CuGaSeTe (#9), (0 1 0) slab, 12.5 Å thick film / MACE-MPA-0 (machine-learned potential) / surface energy 0.3 J/m2
L10 CoNi, (1 1 0) slab, 6.9 Å thick film / MEAM (force field) / surface energy 2.0 J/m2